Simulation summary

When AuFe2Zn [P4/mmm, tetragonal] is calculated with MN12-SX, the magnetic moment is 1.4 μB/atom.

When Y2Co2Cu [Immm] (on the lattice of Y2Ir2Cu) is calculated with AM05, the magnetic moment is 0.1 μB/atom.

When Gd2B [R-3m, rhombohedral] is calculated with SOGGA, the magnetic moment is 5.1 μB/atom.

We ran r²SCAN on CdCo3O4 [R3m, rhombohedral] (remark: not the ground state) and found that its magnetic moment is 1.1 μB/atom.

When TiCrN2 [P4/mmm, tetragonal] is calculated with LDA, the magnetic moment is 0.5 μB/atom.

When Na2RuCl6 [R-3, rhombohedral] is calculated with HISS, the magnetic moment is 0.2 μB/atom.

When MnHgCl2 [C2/m, monoclinic] (ε_biax = +2.4% in the (010) plane, all other strains zero) is calculated with HSE06 (remark: doubtful: it relaxed to a cell whose proportions differ from the given one's by over 8%), the magnetic moment is 0.0 μB/atom.

When Mn2CoSn3 [Cmmm, orthorhombic] is calculated with LDA, the magnetic moment is 0.8 μB/atom.

We ran rVV10 on TaMoS3Te [P3m1, trigonal] (remark: doubtful: two programs disagree under rVV10) and found that its magnetic moment is 0.1 μB/atom.

When monoclinic wolframite-type CuWO4 ((010)-plane biaxial strain: +2%) is calculated with r²SCAN (remark: not the ground state), the magnetic moment is 0.2 μB/atom.

We ran rVV10 on VSnS2Se2 [P-3m1, trigonal] ((0001)-plane biaxial strain: +1%) and found that its magnetic moment is 0.2 μB/atom.

We ran LDA on YMn2Ga2C [P4/mmm] (-1% uniaxial strain along [100]) and found that its magnetic moment is 0.3 μB/atom.